First-principles data

Within DFT-PBEsol, GaIrFeHf (space group F-43m) is found to have a V/N of 14.3 Å^3/atom.